Task: estimate the r2SCAN+rVV10 shifted to the HSE06 gap result for monoclinic K<sub>2</sub>CrS<sub>3</sub> [C2/c].
Answer: principal refractive index at 589 nm (18° from a) 2.33, index of refraction for b-polarized light (589 nm) 2.68 and refractive index at 589 nm at 26° to the c axis 3.05

Task: estimate the DFT-r2SCAN result for monoclinic Sr<sub>2</sub>ScUS<sub>6</sub> [P2<sub>1</sub>/c].
Answer: Sc 3d orbital occupancy per atom 1.6, U 6d orbital occupancy per atom 2.7, U 5f orbital occupancy per atom 2.8, centre of gravity of the occupied U 5f states with respect to the top of the valence band -0.90 eV, S 3p orbital occupancy per atom 4.8 and centre of gravity of the occupied S 3p states with respect to the top of the valence band -1.93 eV

Q: What does r2SCAN+rVV10 give for monoclinic Ba<sub>2</sub>SiTe<sub>2</sub>Se<sub>2</sub> [P2<sub>1</sub>/m]?
A: The dE_g/dP is -50.6 meV/GPa, the computed slope of E<sub>g</sub> versus the natural logarithm of volume is 1.53 eV, the computed change in the smallest direct energy gap per unit volumetric strain is 0.85 eV and the inverse volume compressibility is 30.2 GPa.

Q: What does r2SCAN+U give for CuFe(PO4)2 [P21/m]?
A: The electron effective mass m<sub>e</sub>* along the b direction is 0.41 m_e and the electron effective mass along an axis tilted 4 degrees from [101] is 3.9 m_e.

Q: What does DFT-r2SCAN give for monoclinic Ba<sub>2</sub>Ni<sub>2</sub>Sb<sub>2</sub>N [C2/m]?
A: The Ni quadrupolar coupling magnitude is 6.75 MHz, the highest Ni NQR frequency is 3.43 MHz, the electric field gradient (EFG) V<sub>zz</sub> at antimony nuclei is -11.3 ×10²¹ V/m², the Sb-site field-gradient asymmetry parameter is 0.79, the Sb quadrupolar coupling magnitude is 149 MHz and the highest Sb NQR frequency is 40.8 MHz.

Task: estimate the r2SCAN shifted to the HSE06 gap result for ye'elimite (Ca<sub>4</sub>Al<sub>6</sub>O<sub>12</sub>(SO<sub>4</sub>)) [I-43m].
Answer: static index of refraction (electronic only) 1.59, high-frequency dielectric constant 2.52, refractive index n (λ = 589 nm) 1.60, Abbe value 64, energy at which direct absorption first reaches 1 per micrometre 7.17 eV and computed E<sub>onset</sub> − E<sub>g</sub> 0.71 eV
When Ca4Al6O12(SO4) (sodalite-like) is measured, the refractive index is 1.566 (at 589 nm).

Q: What does DFT-r2SCAN give for orthorhombic Sr<sub>3</sub>Zn<sub>4</sub> [Cmcm]?
A: The average partial charge on strontium by Bader partitioning is 1.23 e and the average partial charge on zinc by Bader partitioning is -0.92 e.

Q: What does DFT-HSE06 give for rhombohedral K<sub>2</sub>Pb(BO<sub>3</sub>)<sub>2</sub> [R-3m]?
A: The computed electronic band gap is 2.06 eV.

Q: What does r2SCAN+rVV10 give for monoclinic C<sub>5</sub>H<sub>5</sub>CdCl<sub>3</sub>N<sub>4</sub> [P2<sub>1</sub>/c]?
A: The average Bader volume of Cd is 15.8 Å^3, the average Bader volume of C is 8.8 Å^3, the average Bader volume of N is 14.6 Å^3, the average Bader volume of H is 4.8 Å^3 and the average Bader volume of Cl is 30.9 Å^3.

Q: What does DFT-HSE06 give for GaW4S8 [F-43m]?
A: The magnitude of the largest W magnetic moment within atomic spheres is 0.16 μ_B.

Task: estimate the DFT-HSE06 result for cubic Ra<sub>2</sub>TaMoO<sub>6</sub> [Fm-3m].
Answer: computed electronic band gap 1.79 eV

Q: What does DFT-r2SCAN give for monoclinic La<sub>4</sub>GaAl [C2/m]?
A: The free-carrier plasma frequency is 2.97 eV, the √⟨v_F²⟩ is 3.73 ×10⁵ m/s, the bulk resistivity × electron mean free path is 22.9 ×10⁻¹⁶ Ω m², the lowest Drude plasma frequency is 2.04 eV, the ħω_p (max) is 4.05 eV and the electrical resistivity times electron mean free path (ρ·λ) for transport along the best axis is 13.3 ×10⁻¹⁶ Ω m².

Q: What does r2SCAN+rVV10 give for tetragonal ZnSnSb<sub>2</sub> [P-4m2]?
A: The average Bader volume of Zn is 18.9 Å^3, the average Bader volume of Sn is 30.3 Å^3 and the average Bader volume of Sb is 37.5 Å^3.

Q: What does DFT-r2SCAN give for hexagonal La<sub>2</sub>Rh<sub>9</sub>B<sub>6</sub> [P6/mmm]?
A: The heat of formation is -0.71 eV/atom.

Task: estimate the DFT-r2SCAN result for CaYPd2 [Fm-3m].
Answer: σ<sub>abs</sub>/V for a small spherical nanoparticle in water at λ = 400–700 nm 35 μm²/μm³ and σ<sub>abs</sub>/V for a small spherical nanoparticle in water at λ = 700–1350 nm 5.3 μm²/μm³

Q: What does DFT-r2SCAN give for Ca3Pt8Ag [R3m]?
A: The interband imaginary permittivity ε″ at 3 eV is 11 and the interband imaginary permittivity ε″ at 5 eV is 6.1.